{"formula": "clean Ru(0001) surface", "case": "band of the symmetric C-H stretch of CH3 bonded to three Ru (one mode per cell) at the reacting site after the step NMe2* → NMe* + CH3* (earlier: NMe2 is adsorbed alone), cell area 1.0 nm²", "xc": "r²SCAN+rVV10", "remark": "such values missed their lab check in r2SCAN+rVV10; the product may have lower forms", "harmonic vibrational frequency [cm^-1]": 2775, "Morse estimate of the anharmonic vibrational wave number [cm^-1]": 2629, "harmonic frequency of the deuterated isotopologue (D replacing H) [cm^-1]": 1990}
{"formula": "amorphous SiO₂ surface with 4.1 OH groups per nm²", "case": "band of the O-H stretch of weakly hydrogen-bonded OH bonded to Si (one mode per cell) at the reacting site after the step O-H* + O-Hf(NEtMe)3* → (O)2Hf(NEtMe)2* + HNEtMe (earlier: Hf(NEtMe)4 binds at O-H and loses NEtMe as HNEtMe), cell area 1.5 nm²", "xc": "DFT-PBEsol", "remark": "such values missed their lab check in r2SCAN+rVV10; one small patch, and a learned potential made the glass; the product may have lower forms", "harmonic vibrational frequency [cm^-1]": 3629}
{"formula": "SnF₄(001) surface", "case": "reaction Sn* + 4 F* + 3 HI(g) → Sn vacancy + SnFI3(g) + 3 HF(g) at a top Sn atom (originally bonded to 6 F), 1.65 nm² surface cell", "xc": "HSE06-D3(BJ)//r²SCAN+rVV10", "remark": "r2SCAN+rVV10 missed its lab check on which materials etch", "overall ΔE per removed atom [eV]": 1.67}
{"formula": "amorphous form of Ga₂O₃", "case": "O atom (bonded to 3 Ga; 3.24 Å from the defect) at an O vacancy holding two H (charge 0; as two H on metals; the missing O was bonded to 3 Ga; nearest metals Ga at 1.7 Å, Ga at 2.1 Å, Ga at 2.9 Å, Ga at 3.2 Å and Ga at 3.5 Å)", "xc": "LAK on r²SCAN geometries", "remark": "such values missed their lab check; a learned potential made the glass", "oxygen-17 quadrupolar coupling C_Q [MHz]": 5.23}